Formula, Symmetry, System, Theory, Result
tetragonal Ti3Mn2In (100), P4/mmm, "terminated by Mn2In over 3 Ti and, on the other side, terminated by 3 Ti over Mn2In", r²SCAN, average surface energy 2.47 J m-2; tensile surface stress averaged over both faces and all in-plane directions 1.7 N/m
orthorhombic MnSnSb2O8 (110), Cmmm, "terminated by 2 O over 2 Sb and, on the other side, terminated by 2 O over MnSn", r²SCAN, average surface energy 1.31 J m-2; tensile surface stress averaged over both faces and all in-plane directions 1.4 N/m
Li2Sm2Ge3, Cmcm, "(010) surface, ending in half a plane of Sm over 2 Li and, on the other side, ending in half a plane of Sm over 2 Ge", r²SCAN, average surface energy 1.13 J m-2; tensile surface stress averaged over both faces and all in-plane directions 0.8 N/m
orthorhombic Cu2AlS3 (031), Imm2, "terminated by 3 S over Cu2Al and, on the other side, terminated by Cu2Al over 3 S", r²SCAN, average surface energy 0.64 J m-2; tensile surface stress averaged over both faces and all in-plane directions -0.2 N/m
tetragonal BaPtAuSn2 (001), P4/nmm, "terminated by a half-occupied layer of Ba over Sn and, on the other side, terminated by a half-occupied layer of Ba over Pt", r²SCAN, average surface energy 0.92 J m-2; tensile surface stress averaged over both faces and all in-plane directions 0.0 N/m
trigonal W2C (11-21), P-31m, "terminated by C over 3 W and, on the other side, terminated by 3 W over 2 C", r²SCAN, average surface energy 2.52 J m-2; tensile surface stress averaged over both faces and all in-plane directions 2.5 N/m
MnBe2, P63/mmc, "(10-11) surface, ending in MnBe over Be and, on the other side, ending in Mn over 2 Be", r²SCAN, average surface energy 2.78 J m-2; tensile surface stress averaged over both faces and all in-plane directions 0.4 N/m
orthorhombic BaMn2O3 (001), Immm, "terminated by BaO over Mn and, on the other side, terminated by Mn over O", r2SCAN+U, average surface energy 0.95 J m-2; bulk CBM minus lowest unoccupied surface-state energy 0.40 eV; tensile surface stress averaged over both faces and all in-plane directions 2.0 N/m
half-Heusler TiRhSb (100), F-43m, "terminated by Rh over TiSb and, on the other side, terminated by TiSb over Rh", r²SCAN, average surface energy 1.95 J m-2; tensile surface stress averaged over both faces and all in-plane directions 2.0 N/m
monoclinic Be2Ge2As3P (11-1), C2, "terminated by P over BeGe and, on the other side, terminated by BeAs over GeAs", r²SCAN, average surface energy 0.98 J m-2; bulk CBM minus lowest unoccupied surface-state energy 0.51 eV; tensile surface stress averaged over both faces and all in-plane directions 0.6 N/m
orthorhombic Ca4PtZn3 (001), Pmm2, "terminated by Ca over Zn and, on the other side, terminated by Ca over Pt", r²SCAN, average surface energy 0.57 J m-2; tensile surface stress averaged over both faces and all in-plane directions 0.7 N/m
tetragonal LaRu2GeP (101), I4mm, "terminated by La over Ru and, on the other side, terminated by Ru over P", r²SCAN, average surface energy 1.86 J m-2; tensile surface stress averaged over both faces and all in-plane directions 0.8 N/m
Sr2Au3InGe4, P-4m2, "(100) surface, ending in SrAuInGe2 over SrAu2Ge2 and, on the other side, ending in SrAu2Ge2 over SrAuInGe2", r²SCAN, average surface energy 0.74 J m-2; tensile surface stress averaged over both faces and all in-plane directions 1.9 N/m
tetragonal Mg2Ir5GaB2 (210), P4/mbm, "terminated by Ir2B2 over Ir and, on the other side, terminated by Mg over Mg and Ir3Ga", r²SCAN, average surface energy 2.19 J m-2; tensile surface stress averaged over both faces and all in-plane directions 1.6 N/m
Nb3Ir, Pm-3n, "(100) surface, ending in Nb over Nb2Ir and, on the other side, ending in Nb2Ir over Nb", r²SCAN, average surface energy 2.76 J m-2; tensile surface stress averaged over both faces and all in-plane directions 3.4 N/m
tetragonal LaPd2Ga2 (001), P4/nmm, "terminated by Ga over 2 Pd and, on the other side, terminated by La over Pd", r²SCAN, average surface energy 1.26 J m-2; tensile surface stress averaged over both faces and all in-plane directions 1.7 N/m
orthorhombic MgZrZnIn (001), Pmmm, "terminated by MgZn over ZrIn and, on the other side, terminated by ZrIn over MgZn", r²SCAN, average surface energy 1.28 J m-2; tensile surface stress averaged over both faces and all in-plane directions 0.9 N/m
hexagonal InTi4N3 (10-11), P63/mmc, "terminated by In over Ti, Ti, N, TiN, In, N, Ti, Ti, Ti (out of TiN), Ti, N, N, N and TiN and, on the other side, terminated by Ti over N (out of TiN), In, Ti, Ti, Ti, N, N, TiN, Ti, In, N and Ti", r²SCAN, average surface energy 1.88 J m-2; tensile surface stress averaged over both faces and all in-plane directions 3.4 N/m
orthorhombic Sc5CP2 (110), Pbam, "terminated by P over 2 Sc and, on the other side, terminated by Sc over ScP", r²SCAN, average surface energy 1.25 J m-2; tensile surface stress averaged over both faces and all in-plane directions 1.5 N/m
monoclinic Cu2ZnSiSe3S (110), Cm, "terminated by a half-occupied layer of Se over Zn and, on the other side, terminated by a half-occupied layer of Se over Cu", r²SCAN, average surface energy 0.57 J m-2; bulk CBM minus lowest unoccupied surface-state energy 0.47 eV; tensile surface stress averaged over both faces and all in-plane directions 0.0 N/m
WSeS, P-6m2, "(0001) surface, ending in Se over W and, on the other side, ending in S over W", r2SCAN+rVV10, average surface energy 0.20 J m-2; work of cleavage 24.8 meV/Å^2; tensile surface stress averaged over both faces and all in-plane directions 0.0 N/m
hexagonal CaNi4B (0001), P6/mmm, "terminated by 3 Ni over CaB2 and, on the other side, terminated by CaNi2 over 3 Ni", r²SCAN, average surface energy 1.91 J m-2; tensile surface stress averaged over both faces and all in-plane directions 0.9 N/m
Ti9O2N4, P-3c1, "(0001) surface, ending in N over 3 Ti and N and, on the other side, ending in O over 3 Ti", r²SCAN, average surface energy 2.64 J m-2; tensile surface stress averaged over both faces and all in-plane directions 0.4 N/m
trigonal CuScS2 (10-13), P3m1, terminated by a half-occupied layer of Cu over S, r²SCAN, average surface energy 0.65 J m-2; tensile surface stress averaged over both faces and all in-plane directions 0.4 N/m
tetragonal Ta4FeP (110), P4/mcc, "terminated by Ta over FeP and, on the other side, terminated by 2 Ta over Ta", r²SCAN, average surface energy 2.87 J m-2; tensile surface stress averaged over both faces and all in-plane directions -0.1 N/m
tetragonal Rh3P2 (100), P-4m2, "terminated by RhP over Rh2P and, on the other side, terminated by Rh2P over RhP", r²SCAN, average surface energy 1.71 J m-2; tensile surface stress averaged over both faces and all in-plane directions 0.5 N/m
C15 GdMg2 (111), -, "terminated by a half-occupied layer of Gd over Mg and, on the other side, terminated by a half-occupied layer of Gd over 3 Mg", r²SCAN, average surface energy 1.04 J m-2; tensile surface stress averaged over both faces and all in-plane directions 0.3 N/m
orthorhombic Ta3Mo5 (001), Immm, "terminated by TaMo over TaMo and Mo and, on the other side, terminated by TaMo over Mo", r²SCAN, average surface energy 3.02 J m-2; tensile surface stress averaged over both faces and all in-plane directions 3.6 N/m
trigonal Sr3Ga3SbSi2O14 (11-20), P321, "terminated by 2 Sr over 2 O and, on the other side, terminated by Ga over 2 O", r²SCAN, average surface energy 1.57 J m-2; tensile surface stress averaged over both faces and all in-plane directions -0.1 N/m
tetragonal Co8Zn (100), I4/mmm, "terminated by Co2Zn over 3 Co and, on the other side, terminated by 3 Co over 3 Co", r²SCAN, average surface energy 2.44 J m-2; tensile surface stress averaged over both faces and all in-plane directions 1.6 N/m
tetragonal BaIr2GaP (001), I4mm, "terminated by Ba over P and, on the other side, terminated by Ga over 2 Ir", r²SCAN, average surface energy 0.94 J m-2; tensile surface stress averaged over both faces and all in-plane directions 0.3 N/m
orthorhombic Ca3Ni2O7 (001), Cmc21, "terminated by 2 O over Ca and, on the other side, terminated by 2 O over 2 Ca", r²SCAN, average surface energy 1.12 J m-2; tensile surface stress averaged over both faces and all in-plane directions 0.3 N/m